Ti4Cu (I4/m, tetragonal) | GGA-PBEsol | volume: 15.5 Å³ per atom
L12 CrPd3 | MACE-MPA-0 (machine-learned potential) (remark: not the ground state) | volume: 15.1 Å³ per atom